Computed values

Formula & Symmetry & Case & Functional & Remark & Result \\
\hline
La2Ni2SbAs & P-6m2 & (10-11) surface, ending in half a plane of La over Ni & DFT-r2SCAN & - & mean surface energy 1.12 J/m²; mean tensile surface stress averaged over directions 0.5 N/m \\
orthorhombic YOF(101) surface & Pnma & terminated by F (out of YF) over Y (out of YF) and O & DFT-r2SCAN & - & empty surface states below conduction bottom 0.63 eV; tensile surface stress averaged over directions 1.0 N/m \\
hexagonal Cs₂Ni₃S₄ & P6₃/mmc & interstitial S (Sᵢ), in the growth regime where the defect forms most readily & r2SCAN+rVV10 with HSE06 band edges & further charges may be stable & formation energy with Fermi level at valence band top (charge 0) 0.14 eV \\
orthorhombic YF₃ & - & Ag diffusing interstitially, charge state 0, unpaired electrons: 1 & DFT-r2SCAN & - & migration barrier (along [0 1 0]) 0.59 eV; upper bound on the migration barrier (in all three dimensions) 1.15 eV \\
orthorhombic Na₃NiH₅(100) surface & Cmcm & terminated by NaH over NaNiH₃ & DFT-r2SCAN & - & surface energy 0.4 J/m² \\
Mg3P2 & Ia-3 & Ni on Mg's site & r2SCAN with HSE06 band edges & further charges may be stable & zero phonon line (electron capture at charge +1) 1.66 eV; relaxation energy (electron capture at charge +1) 0.30 eV; mean phonon energy (electron capture at charge +1) 36 meV; lower bound on the Huang Rhys factor (electron capture at charge +1) 8.1; classical barrier to nonradiative capture (electron capture at charge +1) 1.56 eV; emission peak if radiative (electron capture at charge +1) 1.36 eV \\
monoclinic In(SeH)Se & Pc & - & r2SCAN+rVV10 & - & layer spacing in the crystal 6.87 Å; shortest contact between layers 3.35 Å \\
orthorhombic AgCuS & Pnma & Ag vacancy diffusion, ion charge: 1, path: the easiest that leads in all three directions & r2SCAN on a learned potential's paths & - & migration barrier in all three directions 0.72 eV \\
monoclinic PdGeSeS₂ & C2/m & Pd-on-Ge antisite defect (Pd_Ge) & r2SCAN+rVV10 with HSE06 band edges & - & transition level above valence band (+1/0) 0.27 eV; transition level below conduction band (+1/0) 1.77 eV; transition level above valence band (0/-1) 1.00 eV; transition level below conduction band (0/-1) 1.04 eV; transition level above valence band (-1/-2) 1.75 eV; transition level below conduction band (-1/-2) 0.29 eV \\
monoclinic SrSiN₂ & P2₁/c & missing Sr atom (v_Sr), in the growth regime where the defect forms most readily & r2SCAN with HSE06 band edges & - & formation energy with Fermi level at valence band top (charge +2) 4.69 eV; formation energy with Fermi level at valence band top (charge -1) 4.94 eV; formation energy with Fermi level at valence band top (charge -2) 5.69 eV \\
double perovskite Sr₂CaWO₆ & P2₁/c & Li dopant on a Ca site (Li_Ca) & r2SCAN with HSE06 band edges & - & zero phonon line (electron capture at charge 0) 3.44 eV; relaxation energy (electron capture at charge 0) 1.41 eV; mean phonon energy (electron capture at charge 0) 47 meV; lower bound on the Huang Rhys factor (electron capture at charge 0) 29.7; classical barrier to nonradiative capture (electron capture at charge 0) 0.74 eV; emission peak if radiative (electron capture at charge 0) 2.04 eV \\
monoclinic Ag₂HgSnTe₂S₂ & C2 & N dopant on a Te site (N_Te), in the growth regime where the defect forms most readily & r2SCAN+rVV10 with HSE06 band edges & - & formation energy with Fermi level at valence band top (charge +1) 4.09 eV; formation energy with Fermi level at valence band top (charge 0) 3.84 eV; formation energy with Fermi level at valence band top (charge -1) 3.94 eV \\
tetragonal Fe₅Si₂B(110) surface & I4/mcm & terminated by a half-occupied layer of Fe₂Si₂ over 2 Fe & DFT-r2SCAN & - & work function 4.5 eV \\
C15 HfNi₂(110) surface & - & terminated by a half-occupied layer of Ni over HfNi & DFT-r2SCAN & - & outer atoms move out from slab middle (Ni) -0.24 Å \\
3C-SiC & F-43m & K dopant on a Si site (K_Si) & r2SCAN with HSE06 band edges & - & transition level above valence band (+1/0) 1.53 eV; transition level below conduction band (+1/0) 0.70 eV; transition level above valence band (0/-1) 2.09 eV; transition level below conduction band (0/-1) 0.14 eV \\
pseudobrookite-type Al₂TiO₅ & - & Mg dopant on an Al site (Mg_Al) & DFT-HSE06 & - & transition level above valence band (0/-1) 0.76 eV; transition level below conduction band (0/-1) 3.99 eV \\
tetragonal AlTaO₄ & I4₁md & Si dopant on an Al site (Si_Al) & r2SCAN with HSE06 band edges & further charges may be stable & unpaired electrons (charge +1) 0.00; unpaired electrons (charge 0) 1 \\
Sc2O3 & Ia-3 & P migration by the interstitial mechanism, bixbyite, charge +5 & DFT-HSE06 & r2SCAN's barrier changed by -0.66 eV from the smaller supercell to the larger, so it may not be converged in the cell's size & migration barrier (in all three dimensions) 2.33 eV \\
CuMnCrO4 & Imma & (011) surface, ending in half a plane of Mn over Cu, from the bulk band edges & DFT-r2SCAN & - & electron affinity 3.4 eV \\
orthorhombic LaIrIn₄(010) surface & Cmcm & terminated by In over La & DFT-r2SCAN & - & work function 4.0 eV \\
orthorhombic SrVO₂(SeO₃)F & Pbca & Ni dopant on a vanadium site (Ni_V) & r2SCAN with HSE06 band edges & further charges may be stable & transition level above valence band (+3/+1) 0.34 eV; transition level below conduction band (+3/+1) 4.15 eV; transition level above valence band (+1/0) 1.66 eV; transition level below conduction band (+1/0) 2.83 eV; transition level above valence band (0/-1) 2.86 eV; transition level below conduction band (0/-1) 1.62 eV \\
orthorhombic MgSi₂B₁₂(101) surface & Pnma & terminated by B over SiB₃, Mg, 2 B, 2 B, B, SiB₃, Mg, 3 B, Si, B, 2 B, 2 B, 3 B and Si, from the bulk band edges & DFT-HSE06 & - & ionization energy 5.3 eV \\
hexagonal Mn₂Ge(0001) surface & P-62m & terminated by Mn₃Ge₂ over Mn₃Ge and, on the other side, terminated by Mn₃Ge over Mn₃Ge₂ & DFT-r2SCAN & - & mean surface energy 1.47 J/m²; mean tensile surface stress averaged over directions 0.0 N/m \\
orthorhombic CaSiN₂ & Pbca & Al dopant on a Si site (Al_Si), 8c position, (x, y, z) = (0.18, 0.23, 0.44) & r2SCAN with HSE06 band edges & further charges may be stable & unpaired electrons (charge 0) 1; unpaired electrons (charge -1) 0.00 \\
HgAs2 & C2/m & (10-1) surface, ending in As over As & r2SCAN+rVV10 & - & work function 4.6 eV \\
Sn(SO3)2 & P21/c & N on O's site, site 4e at 0.37 0.65 0.58, in the growth that favours it most & r2SCAN with HSE06 band edges & - & formation energy with Fermi level at valence band top (charge +1) 2.00 eV; formation energy with Fermi level at valence band top (charge 0) 2.90 eV; formation energy with Fermi level at valence band top (charge -1) 5.42 eV \\
monoclinic ordered AgAlTe₁.₅Se₀.₅ & C2 & missing Ag atom (v_Ag), in the growth regime where the defect forms most readily & r2SCAN+rVV10 with HSE06 band edges & - & formation energy with Fermi level in mid gap -0.07 eV \\
m-HfO₂ & - & N-Sn pair (Nᵢ–Sn_Hf) & DFT-HSE06 & Sn_Hf–N_i(+5) may not be converged & transition level above valence band (+5/+3) 0.26 eV; transition level below conduction band (+5/+3) 5.43 eV \\
monoclinic Y₂MoCrSi₂C(001) surface & Cm & terminated by Si over Y and Cr & DFT-r2SCAN & - & work function 3.7 eV \\
Sr2MnTe2F2 & P-4m2 & (110) surface, ending in MnF2 over Sr2Te2, from the bulk band edges & DFT-r2SCAN & - & electron affinity 4.4 eV \\
rhombohedral ScInSe₂ & R3m & - & r2SCAN+rVV10 & - & nearest neighbours (Sc–Se) 2.71 Å; nearest neighbours (In–Se) 3.21 Å \\
tetragonal CuMg₂GaS₄(001) surface & I-42m & terminated by a half-occupied layer of Mg over 2 S, from the bulk band edges & DFT-HSE06 & - & electron affinity 4.4 eV \\